Relaxed structures from a DFT study of an adatom of O on free-standing monolayer 2H-WS2

They can include metastable forms and reference structures, such as a clean host or a free molecule. Learned potentials proposed many of the starting structures, and made any amorphous part.

A slab (OS72W36, charge +1, net moment 1 μB), relaxed in HSE06:
109
Lattice="18.9535 0 0 -9.4768 16.4142 0 0 0 19" pbc="T T F"
S 0.007 1.845 7.258
S 3.16 1.823 7.279
S 6.318 1.826 7.282
S 9.478 1.823 7.283
S 12.63 1.823 7.278
S 15.791 1.849 7.258
S -1.581 4.566 7.279
S 1.581 4.568 7.28
S 4.742 4.56 7.282
S 7.895 4.557 7.283
S 11.054 4.563 7.282
S 14.215 4.565 7.28
S -3.16 7.301 7.283
S 0.003 7.297 7.283
S 3.156 7.294 7.283
S 6.316 7.296 7.283
S 9.48 7.292 7.282
S 12.634 7.294 7.283
S -4.733 10.028 7.284
S -1.581 10.029 7.285
S 1.576 10.032 7.284
S 4.737 10.025 7.28
S 7.895 10.025 7.278
S 11.06 10.028 7.28
S -6.312 12.76 7.279
S -3.157 12.768 7.284
S 0 12.764 7.284
S 3.149 12.76 7.279
S 6.299 12.756 7.261
S 9.498 12.752 7.259
S -7.878 15.497 7.258
S -4.729 15.5 7.28
S -1.582 15.499 7.283
S 1.572 15.504 7.28
S 4.721 15.493 7.261
S 7.895 15.499 7.285
W 0.029 0.018 8.809
W 6.32 0.003 8.842
W 15.764 0.024 8.811
W -1.577 2.734 8.828
W 1.577 2.742 8.833
W 4.736 2.735 8.84
W 7.899 2.734 8.842
W 11.056 2.739 8.84
W 14.214 2.737 8.833
W -3.16 5.478 8.84
W -0.001 5.473 8.84
W 3.162 5.47 8.842
W 6.319 5.474 8.842
W 9.473 5.469 8.842
W 12.637 5.47 8.842
W -1.577 8.205 8.844
W 1.58 8.21 8.844
W 4.734 8.205 8.842
W 7.9 8.204 8.84
W 11.057 8.209 8.842
W 14.212 8.206 8.844
W -6.313 10.938 8.84
W -3.158 10.946 8.844
W -0.004 10.941 8.845
W 3.16 10.939 8.841
W 6.314 10.946 8.834
W 9.477 10.942 8.833
W 7.902 13.638 8.812
W -7.896 13.681 8.829
W -4.739 13.678 8.84
W -1.577 13.676 8.844
W 1.578 13.682 8.841
W 4.732 13.675 8.831
W -6.314 16.407 8.833
W -0.005 16.413 8.842
W 3.16 16.408 8.834
S 7.892 15.497 10.279
S 0.001 1.821 10.389
S 3.154 1.82 10.393
S 6.316 1.826 10.401
S 9.48 1.823 10.401
S 12.636 1.82 10.394
S 15.796 1.826 10.39
S -1.581 4.554 10.394
S 1.579 4.561 10.398
S 4.741 4.557 10.401
S 7.895 4.557 10.402
S 11.055 4.561 10.401
S 14.218 4.557 10.398
S -3.16 7.297 10.403
S 0.003 7.293 10.403
S 3.157 7.293 10.403
S 6.318 7.298 10.401
S 9.478 7.294 10.401
S 12.633 7.293 10.402
S -4.736 10.03 10.403
S -1.582 10.029 10.404
S 1.579 10.034 10.403
S 4.742 10.03 10.399
S 7.895 10.031 10.394
S 11.054 10.034 10.398
S -6.323 12.766 10.395
S -3.16 12.77 10.403
S 0.003 12.766 10.403
S 3.159 12.765 10.397
S 6.318 12.771 10.391
S 9.48 12.767 10.391
S -7.901 15.505 10.389
S -4.737 15.502 10.399
S -1.582 15.501 10.403
S 1.58 15.506 10.399
S 4.744 15.501 10.39
O 7.89 15.495 11.742
